DFT results

PBEsol run on Fe5Ni7 (space group Cmmm) finished: average DOS within approximately ±0.4 eV of the Fermi level = 1.143 states/eV per atom, spin polarization near EF = -32.96 %, largest on-site spin moment = 2.640 Bohr magnetons
r2SCAN run on In2GaAlAs4 (space group P3m1), Mg(In) defect (site 1 of 2), 1 in 8 finished: energy of substitution = 0.0 eV
r2SCAN run on BaCo2Si2 (space group I4/mmm), (100) surface, 7.8 Å film finished: average DOS within approximately ±0.2 eV of the Fermi level = 0.921 states/eV per atom
HISS run on Cd3Zn2Se2Te3 (space group R3m), (11-20) surface, 6.5 Å film finished: E_vac − E_CBM = 3.5 eV
HLE17 run on wurtzite-derived BeSiN2 finished: calculated minimum direct band gap = 6.565 eV
PBEsol run on WO3 (space group P4/nmm) (remark: doubtful: two programs disagree under PBEsol) finished: compression modulus = 187 GPa [measured: WO3 (P21/c): bulk modulus = 27 GPa]
HISS run on CaNi2In2 (space group P-1) (remark: doubtful: it relaxed to a cell whose proportions differ from the given one's by over 8%) finished: average volume per atom = 20 Å³/atom
SCAN run on Hf2Ti2CN3 (space group P4/mmm), S(C) defect, 1 in 4 (remark: doubtful: it includes the strain energy of another functional's geometry) finished: energy of substitution = 0.4 eV
r2SCAN run on LaPd5P (space group P4/mmm) finished: average DOS within approximately ±0.4 eV of the Fermi level = 0.362 states/eV per atom
HSE06+BSE run on KBH4 (space group P42/nmc), (001) surface, 6.5 Å film finished: binding energy E_bind of the lowest momentum-direct exciton = 2.220 eV, lowest bright exciton energy = 4.671 eV
r2SCAN+D3(BJ) run on Pt4SeS7 (space group Pm) finished: average volume per atom = 19 Å³/atom
r2SCAN+D3(BJ) run on Hf2Nb2S7Te (space group Cm), As(S) defect (site 2 of 7), 1 in 14 finished: energy of substitution = 1.8 eV